r2SCAN+U gives trigonal lithium thallium chromium chloride LiTl2CrCl6 (P-3m1) a magnetization M of 0.00 Bohr magnetons per atom.
r2SCAN+rVV10 predicts that cubic rubidium lithium bismuth bromide Rb2LiBiBr6 (Fm-3m) has a magnetization M of 0.00 Bohr magnetons per atom.